| formula | method | shortest interfacial I–Rh bond, adsorbate I to surface Rh [Å] | longest Cl–Si bond in the adsorbed species [Å] | Si-I bond length of the adsorbed species [Å] |
|---|---|---|---|---|
| SiCl3I adsorbed on Si-terminated MnP-type RhSi(011) (axes b < a < c) | rev-vdW-DF2 | 2.89 | 2.06 | 2.50 |